According to r2SCAN+rVV10, a freestanding (100)-oriented antipolar Pbca Hf₀.₅Zr₀.₅O₂ thin film with a thickness of 6 cation layers (indexing cell: 10.0 × 5.2 × 5.1 Å, cation order: alternating Hf/Zr planes, H₂O coverage: 1 per 27 Å² cell on each face) (remark: not checked against measurements) has a cation layer 1–2 spacing (surface layer = 1, avg. of both sides) of 2.302 Å, a cation layer 2–3 spacing (surface layer = 1, avg. of both sides) of 2.698 Å and a cation layer 3–4 spacing (surface layer = 1, avg. of both sides) of 2.305 Å.
At the r2SCAN+rVV10 level, a freestanding (110)-oriented cubic Fm-3m ZrO₂ thin film with a thickness of 5 cation layers (clean slab with symmetry constraints) (remark: not checked against measurements; keeps its phase only while its symmetry is held) shows a cation layer 1–2 spacing (surface layer = 1, avg. of both sides) of 1.449 Å and a cation layer 2–3 spacing (surface layer = 1, avg. of both sides) of 1.935 Å.
According to r2SCAN+rVV10, a free-standing (110) film of 4 cation layers cut from rutile (P42/mnm) TiO2 (bare) (remark: not checked against measurements) has a cation layer 1–2 spacing (surface layer = 1, avg. of both sides) of 3.255 Å and a cation layer 2–3 spacing (surface layer = 1, avg. of both sides) of 3.357 Å.
At the r2SCAN+rVV10 level, an unsupported 8-cation-layer HfO₂ (-101) slab cleaved from the monoclinic P21/c phase (HF uptake: 3 per 35 Å² per face) (remark: not checked against measurements) shows a cation layer 1–2 spacing (surface layer = 1, avg. of both sides) of 1.959 Å, a cation layer 2–3 spacing (surface layer = 1, avg. of both sides) of 1.987 Å, a cation layer 3–4 spacing (surface layer = 1, avg. of both sides) of 1.965 Å and a cation layer 4–5 spacing (surface layer = 1, avg. of both sides) of 1.968 Å.